Ca2AuSi [Fm-3m] / TM / D(E) averaged from about 0.2 eV below to about 0.2 eV above E_F: 0.472 states/eV per atom / average band velocity magnitude at E_F: 5.988 10⁵ m/s
Ga2AsBi [#160], cell parameters taken from Ga2AsSb / r²SCAN / D(E) averaged from about 0.2 eV below to about 0.2 eV above E_F: 0.055 states/eV per atom